Within r²SCAN+rVV10, a regular Si-O bond near the interface of HfO2/nitrided SiO2 on Si(001) (1.4 Å into the amorphous SiO2 from interface 2, the first interface of SiO2 with HfO2, total charge 0, reaction: among the atoms of Si-O + a free H atom, a step that breaks Hf-O and Hf-O and forms Hf-O, Hf-O, Hf-O and O-H) (remark: one path at one site in one model; a more direct path may be much lower; the path may cross electronic states; may include a change elsewhere in the stack; not checked against measurements) is found to have a transition-state energy with respect to the separated neutral site and free H atom of 0.87 eV.